{"compound": "antiferrodistortive SrTiO3", "system": "platinum substitutional on titanium, charge -1, spin 1/2, about C1 symmetry, nucleus: O with 1 Ti at 1.88 Å, 1 Pt at 2.01 Å and 3 Sr at 2.63 to 2.90 Å, 2.01 Å from the atom with the most spin, mean of 2 alike", "method": "r²SCAN on HSE06 geometries", "remark": "some of the distortion may be the host's own; in a test radical the isotropic part was over 25% off the all-electron value", "isotropic ¹⁷O hyperfine coupling a [MHz]": -14.2, "axial ¹⁷O hyperfine coupling b (A∥ = a + 2b) [MHz]": -2.07}
{"compound": "diamond-cubic Ge", "space_group": "Fd-3m", "system": "Bi on Ge's site next to S on Ge's site, at the measured lattice, charge 0, spin 1/2, about Cs symmetry, nucleus: Bi with 3 Ge at 2.69 to 2.72 Å, part of the defect, 3.58 Å from the atom with the most spin", "method": "hybrid DFT (HSE06)", "remark": "this charge is never the stable one; sensitive to the k-mesh", "net spin on the atom (in its Voronoi cell) [electrons]": 0.018, "net s spin on the atom (in its PAW sphere) [electrons]": 0.003, "net p spin on the atom (in its PAW sphere) [electrons]": -0.001, "net d spin on the atom (in its PAW sphere) [electrons]": 0.003}
{"compound": "AlHCl2 adsorbate on Al/Cu-terminated η2-CuAl(001) slab (axes b < c < a)", "method": "optB88-vdW//rev-vdW-DF2", "remark": "the same calculation in rev-vdW-DF2 missed its lab check on binding energies", "harmonic free energy of adsorption at 10 Pa (200 °C) [eV]": -0.86, "harmonic free energy of adsorption at 10 Pa (300 °C) [eV]": -0.60, "harmonic free energy of adsorption at 10 Pa (400 °C) [eV]": -0.35}
{"compound": "β-Si3N4(0001) covered with NH2 (6.0 nm⁻²) and NH (6.0 nm⁻²)", "system": "band of the symmetric C-H stretch of CH2 bonded to two C (one mode per cell) at the reacting site after the step N-H* + Si(nPr)(OMe)3 → N-Si(nPr)(OMe)2* + MeOH, lateral cell size 1.5 nm²", "method": "rev-vdW-DF2", "remark": "not checked against measurements; the product may have lower forms", "infrared intensity (per cell, field normal to the surface) [km/mol]": 7.6}
{"compound": "HF2⁻ attack on an In(NH2)2(NH3)-NHIn(NH2)2(NH3) cluster representing InN with In–N bond rupture in aqueous medium", "system": "3 extra explicit H2O, [etchant] = 1 M, incoming ligand coordinates to the metal first", "method": "ωB97M-V/SMD//B3LYP-D4", "remark": "this method missed its lab check; includes the metal's uptake of water; the metal may hold too few waters; forms with a further bridge, which can be much lower, were left out", "electronic energy of the reactant complex relative to the separated reactants [kJ/mol]": -280.5, "electronic energy of the first transition state relative to the separated reactants (In-F forms) [kJ/mol]": -265.9, "electronic energy of the intermediate relative to the separated reactants (with the bond whole and a new group other than water on the metal) [kJ/mol]": -284.8, "electronic energy of the second transition state relative to the separated reactants (In-N breaks) [kJ/mol]": -230.1, "electronic energy of the product complex relative to the separated reactants [kJ/mol]": -263.1}
{"compound": "fluorinated anatase TiO2(101) with terminal F at 5.2 per nm² and bridging F at 5.2 per nm²", "system": "etch step *TiF + HCl(g) → *TiF-Cl + H (on 1 O), where Cl is shared with Ti (HCl splitting its H-Cl bond), at a site with one Ti that starts bonded to O at 1.86, O at 1.93, O at 1.93, O at 1.96, O at 2.00 and F at 1.98 Å, 1.16 nm² cell", "method": "r²SCAN+rVV10", "remark": "charges from the smooth valence density", "Bader charge of the reacting Ti atom at the transition state [e]": 2.33, "Bader charge of the reacting O atom at the transition state [e]": -1.23, "Bader charge of the reacting Cl atom at the transition state [e]": -0.52, "Bader charge of the reacting H atom at the transition state [e]": 0.51}
{"compound": "Ir(111) with a quarter monolayer of O adsorbed at fcc hollows in a (2×2) pattern", "system": "Cl atom (bonded to In) of intact adsorbed InCl3, adsorbate coverage of 0.98 per nm²", "method": "PBEsol ΔSCF on r²SCAN+rVV10 geometries", "remark": "its lab check passed, but had no case like this; partly dissociated, with a bond stretched by over 18%", "core-level Cl 2p3/2 binding energy (from the Fermi level, calibrated to one measured line) [eV]": 197.80}
{"compound": "AlN", "system": "vanadium substitutional on aluminum, charge -1, spin 3/2, about C1 symmetry, nucleus: Al with 4 N at 1.86 to 1.91 Å, 3.03 Å from the atom with the most spin", "method": "hybrid DFT (HSE06)", "remark": "the isotropic part lacks core polarization", "principal ²⁷Al hyperfine value (smallest in size) [MHz]": 3.89, "principal ²⁷Al hyperfine value (middle in size) [MHz]": 4.22, "principal ²⁷Al hyperfine value (largest in size) [MHz]": 6.03}